DFT results

DFT (r2SCAN) predicts that Al3Pd (space group #11) has a plasma frequency of 5.37 eV, a rms Fermi velocity of 7.89 ×10⁵ m/s, a resistivity times mean free path of 14.8 ×10⁻¹⁶ Ω m², a lowest plasma frequency of 4.24 eV, a highest plasma frequency of 6.77 eV and a resistivity times mean free path along best axis of 9.77 ×10⁻¹⁶ Ω m².
r2SCAN shifted to the HSE06 gap predicts that LiSbS2 (space group #15) has a refractive index at long wavelengths of 3.09, an electronic permittivity of 9.57, a refractive index at 589 nm of 3.60, a birefringence at long wavelengths of 0.359, a birefringence at 589 nm of 0.206 and an onset of direct absorption at 1 per μm of 1.28 eV.